At the PW91 level, InGa₅P₃Sb₂As (No. 6) shows an energy of mixing from InGa5P3As3 and InGa5P3Sb3 in the Pm structure of 2.845 meV/atom.